- aqueous [TiF2(OH)2(H2O)2]⁻, distorted octahedral, doublet: ωB97M-V/SMD//B3LYP-D4 with no outer waters intrinsic atomic orbital charge on Ti 1.36 e, mean intrinsic atomic orbital charge per F ligand -0.66 e, mean intrinsic atomic orbital charge per water ligand 0.10 e, mean intrinsic atomic orbital charge per hydroxide ligand -0.62 e, intrinsic atomic orbital charge on the most positive H 0.424 e, spin population on Ti 0.97